Simulation summary

low-cristobalite SiO₂(101) carrying 4.9 single (non-geminal) silanols per nm², bis(ethylcyclopentadienyl)ruthenium adsorbed on a full inhibitor layer of (dimethylamino)trimethylsilane (bound by SiMe3(NMe2) + H* → SiC3H9* + C2H7N; 2.5 per nm²), less one molecule per cell,, surface cell area 1.63 nm² / ωB97M-V//r2SCAN+rVV10 (remark: not checked against measurements) / molecular E_ads, negative for exothermic adsorption: -0.93 eV
bare Ru(0001), tricarbonyl(1,3-cyclohexadiene)ruthenium adsorbed on a full inhibitor layer of (dimethylamino)trimethylsilane (bound by SiMe3(NMe2) → SiC5H14N* + ½ H2; 1.9 per nm²), 1.57 nm² cell / r2SCAN+rVV10 (remark: not checked against measurements; it binds more strongly between the inhibitors) / molecular E_ads, negative for exothermic adsorption: -0.51 eV
bare tungsten(110), chlorotrimethylsilane adsorbed, surface cell area 1.13 nm² / optB88-vdW//r2SCAN+rVV10 (remark: not checked against measurements) / molecular E_ads, negative for exothermic adsorption: -0.73 eV
bare copper(111), HfCl4 adsorbed on a full inhibitor layer of hexafluoroacetylacetone (enol) (bound by Hhfac → C5HO2F6* + ½ H2; 2.7 per nm²), less one molecule per cell,, surface cell area 1.48 nm² / optB88-vdW//r2SCAN+rVV10 (remark: not checked against measurements) / molecular E_ads, negative for exothermic adsorption: -0.85 eV
amorphous Al₂O₃ surface bearing 7.2 OH groups per nm², MoCl5 adsorbed on a full inhibitor layer of methanethiol (bound by MeSH + OH* → CH3S* + H2O; 4.5 per nm²), less one molecule per cell,, surface cell area 1.11 nm² / HSE06-D3(BJ)//r2SCAN+rVV10 (remark: not checked against measurements; includes a rearrangement of the surface; one patch of a glass that a learned potential made; the slab has a lower form) / molecular E_ads, negative for exothermic adsorption: -1.95 eV
AlN(0001) with 3/4 ML NH₂ and 1/4 ML NH₃ on the top-layer Al atoms, (1,3-cyclohexadiene)(p-cymene)ruthenium adsorbed, surface cell area 1.00 nm² / ωB97M-V//r2SCAN+rVV10 (remark: not checked against measurements; crowded by its periodic images; the polar slab has an unscreened field) / molecular E_ads, negative for exothermic adsorption: -1.02 eV
amorphous Si3N4 with 4.3 NH2 and 4.3 NH per nm², bis(cyclopentadienyl)dimethylhafnium adsorbed on a full inhibitor layer of butanal (bound by butanal → C4H8O*; 0.9 per nm²), 1.16 nm² cell / HSE06-D3(BJ)//r2SCAN+rVV10 (remark: not checked against measurements; one patch of a glass that a learned potential made; the slab has a lower form) / molecular E_ads, negative for exothermic adsorption: -0.99 eV
NH₂/OH/NH-terminated amorphous Si₂N₂O (1.7, 3.4 and 3.4 groups/nm², respectively), HfCl4 adsorbed on a full inhibitor layer of (dimethylamino)trimethylsilane (bound by SiMe3(NMe2) + H* → SiC3H9* + C2H7N; 2.5 per nm²), less one molecule per cell,, surface cell area 1.18 nm² / optB88-vdW//r2SCAN+rVV10 (remark: not checked against measurements; one patch of a glass that a learned potential made; the slab has a lower form) / molecular E_ads, negative for exothermic adsorption: -1.10 eV
Cu2O(100) with 5.6 bridging OH per nm² (a model of copper's native oxide), tetrakis(dimethylamido)titanium adsorbed, 1.43 nm² cell / HSE06-D3(BJ)//r2SCAN+rVV10 (remark: not checked against measurements) / molecular E_ads, negative for exothermic adsorption: -1.24 eV
bare molybdenum(110), H2O adsorbed on a full inhibitor layer of acetic acid (bound by AcOH → C2H3O* + O* + ½ H2; 3.9 per nm²), surface cell area 1.54 nm² / rev-vdW-DF2//r2SCAN+rVV10 (remark: r2SCAN+rVV10 missed its lab check on layers' densities and losses) / molecular E_ads, negative for exothermic adsorption: -0.44 eV
clean TiN(100), H2 adsorbed on a full inhibitor layer of acetylacetone (enol) (bound by Hacac → C5H7O2* + ½ H2; 3.4 per nm²), surface cell area 1.78 nm² / rev-vdW-DF2//r2SCAN+rVV10 (remark: r2SCAN+rVV10 missed its lab check on layers' densities and losses) / molecular E_ads, negative for exothermic adsorption: -0.17 eV
hydroxylated monoclinic ZrO2(-111), with 4.5 bridging OH per nm², carrying the product of Mo(CO)6 → Mo(CO)5* + CO, H2 adsorbed, surface cell area 1.33 nm² / r2SCAN+rVV10 (remark: not checked against measurements) / molecular E_ads, negative for exothermic adsorption: -0.21 eV
bare cobalt(0001), bis(ethylcyclopentadienyl)ruthenium adsorbed on a full inhibitor layer of butanethiol (bound by BuSH → C4H9S* + ½ H2; 6.1 per nm²), surface cell area 1.47 nm² / rev-vdW-DF2//r2SCAN+rVV10 (remark: not checked against measurements) / molecular E_ads, negative for exothermic adsorption: -0.45 eV
native-oxide model for ruthenium consisting of a disordered RuO₂ layer on Ru(0001) with 3.8 OH per square nanometre, H2 adsorbed, surface cell area 1.57 nm² / RPBE//r2SCAN+rVV10 (remark: not checked against measurements; its electronic state is in doubt; one patch of a glass that a learned potential made) / molecular E_ads, negative for exothermic adsorption: 0.19 eV
a-MoO₃ with 4.1 OH/nm² (Mo native oxide model), tetrakis(dimethylamido)hafnium adsorbed, surface cell area 1.46 nm² / rev-vdW-DF2//r2SCAN+rVV10 (remark: not checked against measurements; an electron probably moves on adsorption; one patch of a glass that a learned potential made) / molecular E_ads, negative for exothermic adsorption: -1.82 eV
amorphous TiO2 with 4.1 OH per nm², MoO2Cl2 adsorbed on a full inhibitor layer of butylphosphonic acid (bound by BuPO3H2 + OH* → PC4H10O3* + H2O; 3.4 per nm²), 1.46 nm² cell / ωB97M-V//r2SCAN+rVV10 (remark: not checked against measurements; one patch of a glass that a learned potential made) / molecular E_ads, negative for exothermic adsorption: -0.79 eV
amorphous HfO₂ surface bearing 6.7 OH groups per nm², tetrakis(tert-butoxo)hafnium adsorbed on a full inhibitor layer of bis(dimethylamino)dimethylsilane (bound by SiMe2(NMe2)2 + H* → SiC4H12N* + C2H7N; 1.7 per nm²), less one molecule per cell,, surface cell area 1.19 nm² / ωB97M-V//r2SCAN+rVV10 (remark: not checked against measurements; crowded by its periodic images; one patch of a glass that a learned potential made) / molecular E_ads, negative for exothermic adsorption: -1.63 eV
amorphous Ta₂O₅ surface bearing 4.7 OH groups per nm², tetrakis(dimethylamido)hafnium adsorbed on a full inhibitor layer of aniline (bound by aniline + OH* → C6H6N* + H2O; 3.9 per nm²), less one molecule per cell,, surface cell area 1.27 nm² / r2SCAN+rVV10 (remark: not checked against measurements; one patch of a glass that a learned potential made; the slab has a lower form) / molecular E_ads, negative for exothermic adsorption: -0.79 eV